First-principles data

Formula & Symmetry & Method & Result & experimental value \\
\hline
monoclinic RbNaSiO$_{3}$ & P2$_{1}$ & r²SCAN & high-frequency dielectric constant 2.48; lowest optical phonon frequency ω$_{opt}$(Γ) 40 cm⁻¹; frequency of the highest optical mode at the Γ point (LO–TO splitting included) 1097 cm⁻¹; average frequency of the IR-active modes 118 cm⁻¹ & - \\
monoclinic K$_{2}$Hg$_{3}$Sn$_{2}$F$_{12}$ & C2/m & r²SCAN & high-frequency dielectric constant 2.97; lowest optical phonon frequency ω$_{opt}$(Γ) 17 cm⁻¹; frequency of the highest optical mode at the Γ point (LO–TO splitting included) 602 cm⁻¹ & - \\
rhombohedral CoAlO$_{3}$ & R3c & r²SCAN & high-frequency dielectric constant 6.71; lowest optical phonon frequency ω$_{opt}$(Γ) 299 cm⁻¹; frequency of the highest optical mode at the Γ point (LO–TO splitting included) 751 cm⁻¹; average frequency of the IR-active modes 522 cm⁻¹ & - \\
LiNbO3-type MgTiO$_{3}$ & - & HSE06 & high-frequency dielectric constant 4.34; lowest optical phonon frequency ω$_{opt}$(Γ) 246 cm⁻¹; frequency of the highest optical mode at the Γ point (LO–TO splitting included) 851 cm⁻¹ & - \\
BaPb2P2 & P-3m1 & r²SCAN & high-frequency dielectric constant 12.15 & - \\
tetragonal Ca$_{2}$Pb$_{7}$F$_{18}$ & P4$_{2}$/mnm & PBEsol & high-frequency dielectric constant 3.19; lowest optical phonon frequency ω$_{opt}$(Γ) 42 cm⁻¹; frequency of the highest optical mode at the Γ point (LO–TO splitting included) 355 cm⁻¹ & - \\
orthorhombic Cs$_{2}$Na$_{3}$(CN$_{2}$)$_{2}$(N$_{3}$) & Fmm2 & PBEsol & high-frequency dielectric constant 3.08; lowest optical phonon frequency ω$_{opt}$(Γ) 46 cm⁻¹; frequency of the highest optical mode at the Γ point (LO–TO splitting included) 2168 cm⁻¹; Na vibrational wavenumber (in phase with its own images) 155 cm⁻¹ & - \\
orthorhombic Ca$_{2}$PbF$_{6}$ & Immm & HSE06 & high-frequency dielectric constant 2.44; lowest optical phonon frequency 85 cm⁻¹; highest phonon frequency 425 cm⁻¹ & - \\
orthorhombic K$_{2}$WSe$_{4}$ & Pnma & r²SCAN & high-frequency dielectric constant 5.02 & - \\
AlTh2SiN5 & Ima2 & r²SCAN & high-frequency dielectric constant 7.23; lowest optical phonon frequency ω$_{opt}$(Γ) 52 cm⁻¹; frequency of the highest optical mode at the Γ point (LO–TO splitting included) 1027 cm⁻¹; average frequency of the IR-active modes 110 cm⁻¹ & - \\
zinc-blende ZnTe & - & r²SCAN & high-frequency dielectric constant 7.83 & electronic permittivity 7.28 (300 K) \\
orthorhombic CaSnO$_{3}$ & Imma & r²SCAN & high-frequency dielectric constant 3.90; lowest optical phonon frequency ω$_{opt}$(Γ) 50 cm⁻¹; frequency of the highest optical mode at the Γ point (LO–TO splitting included) 766 cm⁻¹; lowest polar phonon frequency 50 cm⁻¹ & - \\
monoclinic GaTeI & P2$_{1}$/c & r²SCAN & high-frequency dielectric constant 6.42 & - \\
ZrNF & P21/c & HSE06 & high-frequency dielectric constant 5.14; lowest optical phonon frequency ω$_{opt}$(Γ) 101 cm⁻¹; frequency of the highest optical mode at the Γ point (LO–TO splitting included) 842 cm⁻¹ & - \\
tetragonal RbBF$_{4}$ & I4$_{1}$/amd & r²SCAN & high-frequency dielectric constant 1.89 & - \\
tetragonal NaZnP & P4/nmm & r²SCAN & high-frequency dielectric constant 7.83 & - \\
hexagonal SrZnOS & P6$_{3}$mc & r²SCAN & high-frequency dielectric constant 4.39; lowest optical phonon frequency ω$_{opt}$(Γ) 64 cm⁻¹; frequency of the highest optical mode at the Γ point (LO–TO splitting included) 618 cm⁻¹; average frequency of the IR-active modes 213 cm⁻¹ & - \\
Rb3NbTe4 & P-421c & r²SCAN & high-frequency dielectric constant 4.86 & - \\
tetragonal Cs$_{2}$PbClF$_{3}$ & I4mm & r²SCAN & high-frequency dielectric constant 2.63 & - \\
LiSbO3 & C2/m & r²SCAN & high-frequency dielectric constant 3.26; lowest optical phonon frequency ω$_{opt}$(Γ) 143 cm⁻¹; frequency of the highest optical mode at the Γ point (LO–TO splitting included) 734 cm⁻¹; lowest polar phonon frequency 263 cm⁻¹; Δn(0) 0.77 & - \\
trigonal NiHfS$_{2}$ & P3m1 & r²SCAN & high-frequency dielectric constant 18.99; lowest optical phonon frequency 130 cm⁻¹; frequency of the highest optical mode at the Γ point (LO–TO splitting included) 369 cm⁻¹; maximum refractive index n over all polarization directions 4.56; mean Born dynamical charge on Ni -1.50 e & - \\
rhombohedral SrZrN$_{2}$ & R$\bar{3}$m & r²SCAN & high-frequency dielectric constant 9.07; lowest optical phonon frequency 83 cm⁻¹; frequency of the highest optical mode at the Γ point (LO–TO splitting included) 598 cm⁻¹; maximum refractive index n over all polarization directions 3.08; maximum principal-axis Born charge Z* for Zr 6.51 e & - \\
NaOH & R3m & r²SCAN & high-frequency dielectric constant 2.19; lowest optical phonon frequency ω$_{opt}$(Γ) 219 cm⁻¹; frequency of the highest optical mode at the Γ point (LO–TO splitting included) 3736 cm⁻¹ & - \\
monoclinic Tl$_{2}$C$_{2}$O$_{4}$ & P2$_{1}$/c & r²SCAN & high-frequency dielectric constant 4.16 & - \\